tetragonal MnPt4Ni4 (I4/mmm)
functional: PET-OMat-S (machine-learned potential)
V/N: 13 Å³/atom

AgNCO (P21/m), at 1.5 GPa
functional: evGW@r²SCAN
computed bandgap energy: 5.9 eV

LiLa2TaO6 (P21/c), +3.6% shear strain between [100] and [010]
functional: r²SCAN+SOC
energy relative to the unstrained structure: 2.539 meV per atom
shear stress τ: 1.750 GPa

ZnCdHg3S2Te3 (Pm), +1% biaxial strain in the (001) plane
functional: GGA-PBEsol
computed bandgap energy: 0.0 eV